Simulation summary

| crystal | case | method | remark | result |
|---|---|---|---|---|
| SrO termination of the clean tetragonal SrTiO₃(001) surface | etch step Br2(g) → Br (on 1 O and 2 Sr) + Br (on 2 Sr) (Br2 breaking its Br-Br bond), 1.21 nm² cell | ωB97M-V//r2SCAN+rVV10 | not checked against measurements | reaction barrier with respect to the path's starting point -0.07 eV; ΔETS (relative to the separated reactants) -1.55 eV; reverse barrier 0.28 eV; overall activation energy, taken as the largest climb from any state to a later one 0.00 eV |
| dried amorphous SiO₂ surface exposing strained Si sites (free OH density 1.4 nm⁻²) | reaction SiHCl3 → SiCl3* + H*, 1.45 nm² cell | optB88-vdW//r2SCAN+rVV10 | r2SCAN+rVV10 missed its lab check on barriers; one patch of a glass that a learned potential made; the slab has a lower form | activation barrier relative to the adsorbed state 0.80 eV; saddle-point energy relative to the isolated reactants 0.07 eV |
| clean Si(001)-2x1, Sb top layer | reaction Si (adatom) + Sb (top layer) → Si (top layer) + Sb (adatom) (an adatom's exchange into the top layer), 2.36 nm² cell | HSE06-D3(BJ)//r2SCAN+rVV10 | not checked against measurements | energy barrier 0.91 eV; reverse barrier 1.10 eV |
| Si(100)-(2×1) surface with every surface dimer terminated by one Cl per atom | etch step (*Si)2(*SiCl)GeCl + Cl2(g) → (*Si)2GeCl2 + *SiCl2 (Cl2 breaking the Ge-Si dimer bond; Ge in place of the reacting Si atom), 1.18 nm² cell | rev-vdW-DF2//r2SCAN+rVV10 | r2SCAN+rVV10 missed its lab check on barriers; a lower path may exist; its electronic state is in doubt | Ea from the adsorbed state 1.14 eV; ΔETS (relative to the separated reactants) 0.98 eV; reverse barrier 2.19 eV; overall activation energy, taken as the largest climb from any state to a later one 1.14 eV |
| H-passivated Si(001)-(2×1) with one C atom immediately below the reaction site | reaction Si3H8(g) + H* → SiH3* + Si2H6(g) (exchange with a surface group; the molecule's Si atom gives one of its own H atoms to the leaving group, and takes the surface's) at a surface Si atom, 2.36 nm² cell | RPBE//r2SCAN+rVV10 | not checked against measurements; a lower path may exist; the saddle covers only part of the step | Ea from the adsorbed state 1.44 eV; energy of the transition state above the separated reactants 1.89 eV; energy barrier of the reverse surface reaction, from adsorbed products 1.62 eV; overall energy barrier including desorption (largest rise from any state to a later one) 1.89 eV |
| clean Ge(001)-(2×1) | reaction Si2H6(g) → Si2H5* + H* (dissociative adsorption; Si2H5 goes to the Ge atom and H to the Si atom) at the two atoms of one dimer (bare Ge and bare Si), 2.56 nm² cell | rev-vdW-DF2//r2SCAN+rVV10 | r2SCAN+rVV10 missed its lab check on barriers | Ea from the adsorbed state 0.40 eV; energy of the transition state above the separated reactants -0.10 eV; reverse barrier 1.66 eV; overall reaction barrier, maximum energy rise from any state to a subsequent state 0.40 eV |
| bare TiO₂ anatase (101) | etch step HBr(g) → Br (on 1 Ti) + H (on 1 O) (HBr splitting its H-Br bond, starting over Ti and O), 1.16 nm² cell | r2SCAN+rVV10 | not checked against measurements; no saddle was found; the barrier from the intact adsorbed state is unknown | reaction barrier with respect to the path's starting point 0.00 eV |
| bare TiN(100) | reaction Mo(C6H6)2 → C12H11Mo* + H* (by C-H scission, on the surface's metal atoms) at a full inhibitor layer of acetic acid (bound by AcOH → C2H3O2* + ½ H2; 5.6 per nm²), 1.78 nm² cell | r2SCAN+rVV10 | not checked against measurements; from a constrained structure, not a true saddle | activation barrier relative to the adsorbed state 4.56 eV |